Calculations on one adsorbed Mn atom on a (111)-oriented Rh substrate compressed by 3% along both in-plane directions with DFT-PBEsol yield a nearest Rh neighbor distance at the minimum-energy binding site of 2.45 Å, a height above the topmost atom of the clean surface at the most stable adsorption site of 1.94 Å, a Bader charge at the most stable site of 0.66 e, an adatom local spin magnetic moment, magnitude, by Hirshfeld analysis at the energetically most favourable site of 4.18 μB and an E_hcp − E_fcc of -0.026 eV.